When GeSe3Y4 (space group I4/mmm) is calculated with r²SCAN, the elongation of the equilibrium shape is 1.05, the flatness of the equilibrium shape is 1, the mean surface energy of the equilibrium shape is 0.67 J/m², the formation energy of a 5 nm particle is -1.731 eV per atom and the sphericity of the equilibrium shape is 0.81.
We ran r2SCAN+rVV10 on Al3Ge3Y (space group R-3) and found that its shear modulus is 44 GPa and its Young's modulus is 109 GPa.
We ran r²SCAN on calcium metasilicate (CaSiO3) (space group P21/c) and found that its electronic permittivity by r2SCAN is 2.88.
When the (100) surface of Ca6Sn2O (space group Fm-3m) is calculated with r²SCAN (remark: may be polar), the surface energy is 0.9 J/m².
When Hf5Ga3 (space group P63/mcm) is calculated with r²SCAN, the mean energy of a set of vacancies is 2.52 eV.
We ran r²SCAN on the (20-25) surface of Nb2W3Mo2 (space group R-3m) and found that its work function is 3.9 eV.
When the (110) surface of perovskite-type YRh3B (space group Pm-3m) is calculated with r²SCAN, the surface energy is 2.2 J/m².
When L12 Fe3Pt is calculated with r²SCAN, the elongation of the equilibrium shape is 1, the flatness of the equilibrium shape is 1, the mean surface energy of the equilibrium shape is 2.179 J/m², the formation energy of a 5 nm particle is 0.064 eV per atom and the sphericity of the equilibrium shape is 0.98.
We ran r2SCAN+rVV10 on the (112) surface of LaZn3As3 (space group Pnma) and found that its surface energy is 0.8 J/m².
We ran r²SCAN on the (001) surface of Sc2Ti3Ge4 (space group P21/c) and found that its work function is 3.7 eV.
When the (111) surface of L12 Pt3In (space group Pm-3m) is calculated with the study of adsorption in the RPA (on RPBE's orbitals and structures), the energy of CO on one atom less that at its best other site, in the RPA is 0.05 eV.
We ran r²SCAN on Ag3Ti (space group P4/nmm) and found that its density is 8.96 g/cm³, its energy above competing phases is 2 meV/atom, its cohesive energy is 3.35 eV/atom and its states at Fermi level is 0.32 per eV per atom.